| formula | space group | system | functional | remark | result |
|---|---|---|---|---|---|
| monoclinic zirconium oxide | - | point defect Ag_Zr | DD-RSH-CAM | - | closest silver–oxygen distance, charge state +1 1.96 Å; Ag displacement from the ideal lattice site, charge state +1 0.30 Å; closest silver–oxygen distance, charge state 0 1.95 Å; Ag displacement from the ideal lattice site, charge state 0 0.32 Å; closest silver–oxygen distance, charge state -1 1.93 Å; Ag displacement from the ideal lattice site, charge state -1 0.76 Å |
| NiAl (nickel monoaluminide) | No. 221 | 1/2[11-1](112) slip | PBEsol on r2SCAN geometries | not checked against measurements | unstable stacking fault energy γ_usf with relaxation only normal to the slip plane 921 mJ/m²; generalized stacking fault energy (GSFE) at the end of the slip path, relaxed only normal to the fault plane 956 mJ/m² |
| gaseous SeHBr⁺ | - | doublet, cation of: bromohydridoselenium | ωB97X-D3(BJ) | - | harmonic vibrational frequency of mode 1 of 3 (ascending order) 383 cm^-1; harmonic vibrational frequency of mode 2 of 3 (ascending order) 814 cm^-1; harmonic vibrational frequency of mode 3 of 3 (ascending order) 2418 cm^-1 |
| dissociation of adsorbed cyclo[CH(SiCl)CHCHCHCH] into adsorbed Cp and adsorbed SiCl on Si-terminated C54-TiSi2(111) | - | - | rev-vdW-DF2 | not checked against measurements; the surface itself rearranges | ΔrE for separately adsorbed species -0.08 eV |
| Langmuir–Hinshelwood step acac(a) + H2O(a) → Hacac(a) + OH(a) over Ni(111) | - | Hacac: acetylacetone (enol), acac: acetylacetonate | optB88-vdW//rev-vdW-DF2 | the same calculation in rev-vdW-DF2 missed its lab check | activation energy relative to the separately adsorbed reactants 0.22 eV |
| Co(0001) surface with a full monolayer of hydrogen adsorbed at fcc sites | - | butanethiol adsorbed, slab cell with a surface area of 0.84 nm² | RPBE//r2SCAN+rVV10 | not checked against measurements | adsorption energy for molecular (undissociated) adsorption, negative if favorable 0.31 eV |
| aqueous cleavage of the Si-N bond of Si(NH2)2(OH)-NHSiH3 (a cluster model of silicon nitride) by NH2OH (by its O) | - | microsolvated by 3 extra waters, 1 mol/L etchant, associative route | LC-ωPBE-D3(BJ)/SMD//B3LYP-D4 | this method missed its lab check | G_rel of the reactant complex (RC) at 25 °C, with the infinitely separated reactants set to zero 16.3 kJ mol⁻¹; ΔG‡(TS1) vs. separated reactants (Si–O formation, 25 °C) 55.6 kJ mol⁻¹; ΔG of the first intermediate (adduct) vs. separated reactants at 25 °C 15.0 kJ mol⁻¹; Gibbs free energy of the second intermediate (adduct) relative to the separated reactants at 25 °C -9.1 kJ mol⁻¹; G_rel of the 3rd TS (2 H transfers, T = 25 °C, separated reactants as reference) 51.1 kJ mol⁻¹; relative free energy ΔG of the adduct INT3 at 25 °C with the separated reactants as reference 24.9 kJ mol⁻¹ |
| cleavage of adsorbed SiHOCH(CH2N(CH3)2)(CH3) into surface-bound 1-dimethylamino-2-propoxide and SiH fragments on Ni/Si-terminated NiSi(111) | - | dmap: 1-dimethylamino-2-propoxide | harmonic transition-state theory on optB88-vdW//rev-vdW-DF2 | the same calculation in rev-vdW-DF2 missed its lab check on barriers; the saddle has no imaginary mode on a rigid slab; the barrier may be too low, as DFT didn't follow the whole path | base-10 logarithm of the per-site reverse rate constant in s⁻¹ at 300 °C and unit coverages 3.4 |
| amorphous InGaO_x (In/Ga = 3/1) | - | O atom (bonded to 1 In and 2 Ga; 3.98 Å from the defect) at an O vacancy (charge +2; the missing O was bonded to 4 In and 1 Ga; nearest metals Ga at 2.2 Å, In at 2.2 Å, In at 2.4 Å, In at 2.5 Å and In at 2.6 Å) | LAK on r2SCAN geometries | such values missed their lab check; a learned potential made the glass; includes a lasting rearrangement of the glass | C_Q (e²qQ/h) of ¹⁷O 5.66 MHz |
| glassy In2O3 | - | O atom (bonded to 4 In; 3.43 Å from the defect) at an O vacancy (charge 0; the missing O was bonded to 3 In; nearest metals In at 1.7 Å, In at 2.1 Å, In at 2.3 Å, In at 3.3 Å and In at 4.0 Å) | DFT (r2SCAN) | not checked against measurements; a learned potential made the glass; the structure isn't a minimum in HSE06; it may ionize in a larger cell; with the core hole its sign may differ | initial-state O 1s core-level binding energy shift relative to the O average in the defect-free film -0.34 eV; initial-state O 1s core-level binding energy shift relative to the same atom in the defect-free structure 0.03 eV |
| reaction AlCpI2* → AlCpI* + I* on Al/Co-terminated CoAl(110) | - | - | harmonic transition-state theory on RPBE//rev-vdW-DF2 | a bond is so stretched that an adsorbate may be little more than its pieces; close to its periodic image, so may depend on the cell's size; the barrier may be far too high, as the path may not begin at the reactant's lowest pose; no saddle was found on the path | log₁₀ of the forward rate constant kf (s⁻¹) at 200 °C 4.9; log₁₀ of the forward rate constant kf (s⁻¹) at 300 °C 6.4; log₁₀ of the forward rate constant kf (s⁻¹) at 400 °C 7.5 |
| amorphous 2:1:1 indium-gallium-zinc oxide | - | O atom (bonded to 2 In, 1 Ga and 1 Zn at 1.82 to 2.45 Å), quenched, defect-free, sample ID 5 | r2SCAN with semicore states | such values missed their lab check; a learned potential made the glass; the sign means little, as η is near 1 | C_Q (e²qQ/h) of ¹⁷O 2.86 MHz |
| glassy InGaZnO4 | - | O atom (bonded to 3 In and 1 Zn; 3.60 Å from the defect) at interstitial H (charge +1; as a hydroxyl; nearest metals Ga at 2.3 Å, Zn at 2.5 Å, Zn at 2.5 Å, In at 2.6 Å and Zn at 2.7 Å) | DFT (r2SCAN) | not checked against measurements; a learned potential made the glass; without the cell's charged background, about 0.2 eV higher per unit of positive charge; with the core hole its sign may differ | initial-state O 1s core-level binding energy shift relative to the O average in the defect-free film 0.33 eV; initial-state O 1s core-level binding energy shift relative to the same atom in the defect-free structure 0.07 eV |
| c-boron nitride | - | point defect Ge_B, 1E20 defects/cc, defect charge +1, free-carrier scattering off | r2SCAN + T-matrix and Boltzmann transport | this method missed its lab check on dopants that give free carriers | κ_lat at 300 K with the defects modeled as pure mass disorder 356 W m-1 K-1 |
| β-Si3N4 | P63/m | Mn on Si's site, charge -1, spin 2, about Cs symmetry, nucleus: N with 2 Si at 1.67 Å and 1 Mn at 1.93 Å, 1.93 Å from the atom with the most spin, mean of 2 alike | hybrid DFT (HSE06) | - | ¹⁴N principal hyperfine coupling constant (smallest in magnitude) 1.10 MHz; ¹⁴N principal hyperfine coupling constant (middle by magnitude) 1.82 MHz; largest-magnitude principal component of the nitrogen-14 hyperfine interaction 3.81 MHz; part of the ¹⁴N hyperfine constant a_iso due to core-electron spin polarization -0.53 MHz |
| near-interfacial H_i defect in an a-Al2O3/a-InGaZn4O7 stack | - | 1.5 Å inside a-Al2O3 from interface 2, coordinated by 1 O (q = +1) or 2 Al (q = -1) | hybrid DFT (HSE06) | one site in one model; one charge is only metastable; its depth differs with its charge; this method missed its lab check; includes rebonding | vertical charge transition level above the VBM of amorphous InGaZn4O7 (charge 0 → +1) 0.45 eV; E(q = +1, geometry of q = 0) − E(q = +1, relaxed geometry) 4.89 eV; ΔQ (+1/0) 6.1 amu^½ Å |
| AlN (aluminium nitride) | No. 186 | ordered alloy with yttrium at a site fraction x = 1/8 on the aluminum sublattice, wurtzite phase, neutral Al7YN8 cell with P3m1 symmetry, sheared on the (10-10) plane in the [-12-10] direction, all other stresses relaxed to zero | DFT (r2SCAN) | - | relative volume change at 1.4% shear strain 0.0 %; relative volume change at 3.5% shear strain 0.0 %; relative volume change at 7% shear strain -0.2 %; relative volume change at 10.5% shear strain -0.5 %; relative volume change at 14% shear strain -1.0 %; relative volume change at 17.5% shear strain -1.5 % |
| Ni(CH3CH(CH2)NCHCHNCH(CH3)CH3)(iPr-dad) adsorbed on Ni-terminated δ-Ni2Si(100) (axes b < a < c) | - | iPr-dad: 1,4-diisopropyl-1,4-diazabutadiene | rev-vdW-DF2 | - | longest C-N bond length in the adsorbate 1.50 Å; longest Ni-N bond length in the adsorbate 1.94 Å |
| CH adlayer on the W(110) surface | - | lateral cell area: 1.14 nm² | rev-vdW-DF2 | - | work function at a coverage of 0.9 per nm² 4.91 eV; average Bader charge per adsorbate at a coverage of 0.9 nm⁻² -1.02 e; work function at a coverage of 3.5 per nm² 4.59 eV; average Bader charge per adsorbate at a coverage of 3.5 nm⁻² -1.04 e; work function at a coverage of 5.3 per nm² 4.40 eV; average Bader charge per adsorbate at a coverage of 5.3 nm⁻² -1.00 e |
| polar orthorhombic (Pca21) HfO2 with uncompensated vacancies on 3.12% of the O sites | - | (111) film at 0% biaxial strain, Hf32O62 cell, single domain, axis 1 the long one and 3 along the polarization as counted from fluorite | r2SCAN+rVV10 | not checked against measurements | C44 98 GPa; C55 99 GPa; C66 141 GPa |
| SiO2 (amorphous, surface OH: 4.1 nm⁻²) | - | band of the O-H stretch of hydrogen-bonded OH bonded to Si (one mode per cell) at the reacting site after the step O-H* + O-SiMe2(NMe2)* → (O)2SiMe2* + HNMe2 (earlier: SiMe2(NMe2)2 binds at O-H and loses NMe2 as HNMe2), A_cell = 1.5 nm² | r2SCAN+rVV10 | one small patch, and a learned potential made the glass; the product may have lower forms | mean length of the bonds involved in the stretch 0.973 Å; axial component of the bond's Cartesian interatomic force constant 43.7 eV/Å²; H···O hydrogen-bond length 1.79 Å |
| H3O⁺-assisted hydrolytic cleavage of the Ge–O linkage of Ge(OH)3-OSi(OH)3 (a molecular model of SiGe oxide) in water | - | microsolvated by 3 extra waters, 1 mol/L etchant, associative route | r2SCAN-D4/SMD//B3LYP-D4 | this method missed its lab check; probably too high, as the hydronium must stay beside the bond | G_rel of the reactant complex (RC) at 25 °C, with the infinitely separated reactants set to zero 14.7 kJ mol⁻¹; ΔG of the first intermediate (adduct) vs. separated reactants at 25 °C 34.6 kJ mol⁻¹; Gibbs free energy of the second intermediate (adduct) relative to the separated reactants at 25 °C 56.8 kJ mol⁻¹; ΔG of the product complex vs. separated reactants (25 °C) 30.2 kJ mol⁻¹ |
| bare Si(100) slab with p(2×2) dimer buckling | - | C atom (bonded to 2 H and C, and to Si of the surface; one of 2 alike) of intact adsorbed C2H4, surface coverage 0.85 nm⁻² | HSE06 ΔSCF on r2SCAN+rVV10 geometries | not checked against measurements | C 1s core-level shift with respect to C bound to 2 H and another C in gaseous C2H4 -1.98 eV |
| amorphous GaZnO_x (Ga/Zn = 1/5) | - | 12 Ga atoms, quenched, defect-free, sample ID 1 | DFT (r2SCAN) | such values missed their lab check; a learned potential made the glass | all-site mean magnitude of C_Q (eQV_zz/h) for ⁷¹Ga 17.0 MHz; average absolute ⁷¹Ga NQCC (C_Q) across the 11 sites bonded to 4 O atoms 17.8 MHz |